First-principles data

Formula & System & Method & Remark & Core-level Zr 3d5/2 binding energy (from the vacuum level of the adsorbate-free surface, calibrated to one measured line) [eV] \\
\hline
hydroxyl-covered monoclinic ZrO$_{2}$(-111) with a bridging OH density of 4.5 × 10¹⁴ cm⁻² & surface Zr atom (bonded to 6 O, and to O of the adsorbate; 1.8 Å below the adsorbate-free surface's top heavy atom) beside intact adsorbed MoO2Cl2, coverage 0.75 per nm² & r²SCAN ΔSCF on r²SCAN+rVV10 geometries & its lab check passed, but had no case like this; its calibration, in a metal, may not carry over; a bond of the surface opens; less sure for a transition metal in a compound & 186.22 \\